Calculated properties

## Ba2AuP (Fm-3m), (110) surface, 16.5 Å film
DFT-HSE06 results
computed smallest direct gap: 1.080 eV

## hexagonal Zr2N2Se (10-11) surface (#194), slab thickness = 12.2 Å
DFT (LDA) results
ionization potential: 6.0 eV

## hexagonal SrAs (11-20) surface (#187), slab thickness = 14.4 Å
DFT-HSE06 results
remark: doubtful: this k-mesh is coarse for a metal
electron affinity: 2.3 eV

## monoclinic CaSe2O5 (0 0 1) surface (#15), slab thickness = 8.0 Å
BEEF-vdW results
computed band gap: 3.9 eV

## triclinic Tl2SiSe3 (#2), neutral vacancy on the Se sublattice (V_Se) (site 2 of 3), supercell of 36 atoms
DFT-r2SCAN results
largest shift of a host atom: 0.484 Å

## Au6AgIn3 (P21/m)
r2SCAN+SOC results
density of states within about 0.4 eV of the Fermi level: 0.289 states/eV per atom

## trigonal LaRuSbO6 (#149)
DFT-r2SCAN results
lattice constant a: 5.274 Å
lattice constant c: 5.180 Å

## Ni4Zn (I4/m), (101) surface, 8.9 Å film
optPBE-vdW results
work function: 4.7 eV